{"compound": "trigonal Rb2LiIrBr6", "space_group": "P-3m1", "method": "GW (G0W0 from PBE)", "calculated bandgap energy [eV]": 3.44}
{"compound": "triclinic CuAgAl2C2O2Cl8", "space_group": "P1", "method": "DFT (LDA)", "mean atomic volume [Å^3/atom]": 21.7}
{"compound": "Mg2LaTaO6", "space_group": "R-3", "method": "hybrid DFT (HSE06)", "mean atomic volume [Å^3/atom]": 12.8}
{"compound": "Nb3Ru4Al", "space_group": "Cmmm", "method": "DFT-PBEsol", "bulk modulus [GPa]": 248}
{"compound": "orthorhombic CrSi2", "space_group": "Fddd", "system": "+3% equibiaxial strain in (001)", "method": "DFT-PBEsol", "strain energy [meV atom⁻¹]": 19.74, "mean biaxial stress (tension positive) [GPa]": 8.577}
{"compound": "monoclinic Cs2TiF4Cl2", "space_group": "C2/m", "system": "+1.6% equibiaxial strain in (001)", "method": "DSH", "calculated bandgap energy [eV]": 8.18}
{"compound": "trigonal Ti2GeSSe5", "space_group": "P3m1", "method": "r2SCAN+rVV10", "mean atomic volume [Å^3/atom]": 21.8}
{"compound": "cubic Nb3Ir", "space_group": "Pm-3n", "method": "r2SCAN+SOC", "near-Fermi-level density of states (DOS, window half-width ≈ 0.2 eV) [states/eV per atom]": 0.572}